DFT results

| compound | space group | case | method | result |
|---|---|---|---|---|
| SrPtAg4 | P-6m2 | start: r²SCAN | G0W0 from r²SCAN | G0W0 electron lifetime at 2 eV 6.9 fs; electron λ_inel (2 eV, G₀W₀) 4.7 nm; hot-hole lifetime at 2 eV (G0W0) 16.3 fs; hot-hole inelastic mean free path λh at 2 eV from one-shot GW 2.5 nm; electron λ_inel (5 eV, G₀W₀) 1.1 nm |
| NbTe3 | No. 63 | - | G0W0 from r²SCAN | G0W0 electron lifetime at 2 eV 7.4 fs; electron λ_inel (2 eV, G₀W₀) 2.0 nm; electron λ_inel (5 eV, G₀W₀) 1.4 nm; hot-hole lifetime at 2 eV (G0W0) 5.6 fs; hot-hole inelastic mean free path λh at 2 eV from one-shot GW 1.7 nm |
| TiWO4 | No. 12 | start: r²SCAN | G0W0 from r²SCAN | G0W0 electron lifetime at 2 eV 1.1 fs; electron λ_inel (2 eV, G₀W₀) 0.2 nm; hot-hole lifetime at 2 eV (G0W0) 2.3 fs; hot-hole inelastic mean free path λh at 2 eV from one-shot GW 0.4 nm; electron λ_inel (5 eV, G₀W₀) 0.2 nm |
| TiNiPt2 | P4/mmm | - | G0W0 from r²SCAN | G0W0 electron lifetime at 2 eV 3.1 fs; electron λ_inel (2 eV, G₀W₀) 1.6 nm; electron λ_inel (5 eV, G₀W₀) 1.1 nm; hot-hole lifetime at 2 eV (G0W0) 6.6 fs; hot-hole inelastic mean free path λh at 2 eV from one-shot GW 1.7 nm |
| triclinic IrTe2 | - | - | G0W0 from r²SCAN | G0W0 electron lifetime at 2 eV 11.9 fs; electron λ_inel (2 eV, G₀W₀) 5.3 nm; electron λ_inel (5 eV, G₀W₀) 1.6 nm; hot-hole lifetime at 2 eV (G0W0) 5.2 fs; hot-hole inelastic mean free path λh at 2 eV from one-shot GW 0.9 nm |
| Li2In3Sn3 | Imm2 | start: r²SCAN | G0W0 from r²SCAN | G0W0 electron lifetime at 2 eV 12.2 fs; electron λ_inel (2 eV, G₀W₀) 7.1 nm; hot-hole lifetime at 2 eV (G0W0) 3.5 fs; hot-hole inelastic mean free path λh at 2 eV from one-shot GW 2.1 nm; electron λ_inel (5 eV, G₀W₀) 2.2 nm |
| Pd2CuBe3 | No. 123 | - | G0W0 from r²SCAN | G0W0 electron lifetime at 2 eV 8.9 fs; electron λ_inel (2 eV, G₀W₀) 9.4 nm; electron λ_inel (5 eV, G₀W₀) 2.2 nm; hot-hole lifetime at 2 eV (G0W0) 13.2 fs; hot-hole inelastic mean free path λh at 2 eV from one-shot GW 6.5 nm |
| Cs6PdH2 | No. 164 | start: r²SCAN | G0W0 from r²SCAN | G0W0 electron lifetime at 2 eV 1.7 fs; electron λ_inel (2 eV, G₀W₀) 0.4 nm; hot-hole lifetime at 2 eV (G0W0) 8.6 fs; hot-hole inelastic mean free path λh at 2 eV from one-shot GW 0.6 nm; electron λ_inel (5 eV, G₀W₀) 0.2 nm |
| Pt3Al4Si4 | No. 72 | start: r²SCAN | G0W0 from r²SCAN | G0W0 electron lifetime at 2 eV 11.5 fs; electron λ_inel (2 eV, G₀W₀) 4.9 nm; hot-hole lifetime at 2 eV (G0W0) 10.0 fs; hot-hole inelastic mean free path λh at 2 eV from one-shot GW 4.6 nm; electron λ_inel (5 eV, G₀W₀) 1.6 nm |
| Y3GaN2 | No. 194 | - | G0W0 from r²SCAN | G0W0 electron lifetime at 2 eV 5.0 fs; electron λ_inel (2 eV, G₀W₀) 2.4 nm; electron λ_inel (5 eV, G₀W₀) 0.7 nm; hot-hole lifetime at 2 eV (G0W0) 3.5 fs; hot-hole inelastic mean free path λh at 2 eV from one-shot GW 1.1 nm |
| PbZr4S7 | R-3m | start: r²SCAN | G0W0 from r²SCAN | G0W0 electron lifetime at 2 eV 2.4 fs; electron λ_inel (2 eV, G₀W₀) 0.9 nm; hot-hole lifetime at 2 eV (G0W0) 9.8 fs; hot-hole inelastic mean free path λh at 2 eV from one-shot GW 3.3 nm; electron λ_inel (5 eV, G₀W₀) 0.5 nm |
| Sc2PS | No. 123 | - | G0W0 from r²SCAN | G0W0 electron lifetime at 2 eV 3.4 fs; electron λ_inel (2 eV, G₀W₀) 1.1 nm; electron λ_inel (5 eV, G₀W₀) 0.6 nm; hot-hole lifetime at 2 eV (G0W0) 16.3 fs; hot-hole inelastic mean free path λh at 2 eV from one-shot GW 9.0 nm |